r²SCAN with HSE06 band edges gives a germanium vacancy defect in BeGeP2 in I-42d (in the growth that favours it most) (remark: further charges may be stable) a defect formation energy at mid-gap of 2.27 eV.